First-principles data

Q: What does r2SCAN+rVV10 give for HNMe2 adsorbed on fluorinated rutile GeO2(110), with 5.6 terminal F and 5.6 bridging F per nm² (coverage 0.93 per nm², intact) (remark: the gap nearly closes, so it's sensitive to the cell and method)?
A: The q_ads (Bader, net) is 0.43 e, the adsorption-induced vacuum level shift is -1.70 eV and the unsigned net spin moment of the adsorbate by Hirshfeld population analysis is 0.40 μB.

Task: estimate the rev-vdW-DF2 result for cyclo[CH2CHCHCHCHCH] adsorbed on Ru/Si-terminated CsCl-type RuSi(110) precovered with 14.4 Si per nm² (supercell area of 0.97 nm²).
Answer: total net Bader charge summed over the adsorbate atoms -1.76 e, ΔWF on adsorption -0.39 eV and highest adsorbate normal-mode frequency (harmonic approximation) 3063 cm^-1

Q: What does rev-vdW-DF2 give for H* on Al/Ni-terminated NiAl(110) bearing 10.7 H* per nm² (supercell area of 0.94 nm²)?
A: The total net Bader charge summed over the adsorbate atoms is -0.59 e, the ΔWF on adsorption is 0.01 eV and the highest adsorbate normal-mode frequency (harmonic approximation) is 1365 cm^-1.

Q: What does r2SCAN+rVV10 give for adsorbed SF6 on θ-phase TaN(0001) with every next-layer N site taken by NH (undissociated, 1.12 molecules/nm²) (remark: an idealized termination; at best metastable, as a reacted form is lower in r2SCAN+rVV10)?
A: The q_ads (Bader, net) is -0.03 e and the adsorbate-induced work-function shift, Δφ is 0.02 eV.